Computed values

atomic Ni(ads) on the Ni/Si-terminated (010) plane of MnP-type NiSi, ideal bulk-truncated surface by r2SCAN meta-GGA (remark: not checked against measurements; its lowest form is Si vacancy plus Si on Ni's site plus 2 × Ni adatom; this ideal face wouldn't be stable in equilibrium) => Vineyard attempt frequency (across [100]) 0.50 THz, magnitude of the saddle's imaginary frequency (across [100]) 2.9 THz
amorphous phase of Si₄O₅N₂, one triplet O2 molecule, at rest in the lowest-energy site of one cell, centered 2.69 Å from the nearest atom of the pristine glass, shortest O–O contact 2.77 Å by r2SCAN+rVV10 (remark: a learned potential made the glass; the search can miss sites where the gas takes an electron or reacts) => Bader charge of the molecule -0.02 e, share of the free molecule's spin that stays on it 0.99, bond length in the molecule 1.224 Å, largest displacement of an atom of the glass 0.08 Å, strain energy of the glass 0.02 eV